Computed values

Calculations on beta-gallium(III) selenide (Cc, #9) with GLLB-SC yield an average electron effective mass of 0.18 mₑ.
With MS-PBEl, we obtain for C₆H₁₁NO₅ (P1, #1) (+1% uniaxial strain parallel to [010]) a theoretical lowest direct bandgap of 5.504 eV.
Calculations on Cd2ZnTe3 (Immm) with DFT-HSE06 yield a DOS within ~0.2 eV of E_F of 0.333 states/eV per atom.
Calculations on Co₄NiCu₃ (R-3m, #166) with PET-OMat-S (machine-learned potential) yield an E_form of 0.12 eV per atom.
With OFR2, we obtain for Au₆InSb (I4/mmm, #139) a DOS within ~0.2 eV of E_F of 0.304 states/eV per atom.
With DFT-PBEsol, we obtain for Pb4CdS4Te (I4/m) an E_form of -0.47 eV per atom.
Calculations on LuPt2Al2 (P4/nmm) (+2% uniaxial strain along [110]) with DFT-r2SCAN yield a DOS within ~0.2 eV of E_F of 0.460 states/eV per atom, a strain energy per atom of 3.000 meV per atom and a stress along the uniaxial loading direction (positive for tension) of 2.212 GPa.
Calculations on Mg₂ScNi₉ (R-3m, #166) (+2% biaxial strain in (0001), no Poisson relaxation) with GAM yield a magnetization M of 0.25 μ_B/atom.